Computed values

[DFT-r2SCAN] Al6 O1 Si8 Sr13(001) surface (space group #12), terminated by a half-occupied layer of SrO over Si: surface energy per unit area = 0.82 J m⁻²
[DFT-HSE06] Cl1 H1 Yb1(103) surface (space group #129), terminated by YbCl over H, from the bulk band edges: ionization potential = 4.03 eV